With PBEsol, we obtain for a (0 0 1) slab of clinopyroxene manganese metagermanate (7.7 Å thick layer) (remark: not the ground state) a surface energy σ of 1.08 J/m^2.
With PBEsol, we obtain for manganese at the vanadium position (Mn_V) (site 1 of 2) in GaV4SiN2 (space group P-6m2, No. 187) (substitution level 1/16) a substitution energy E_sub of 1.11 eV.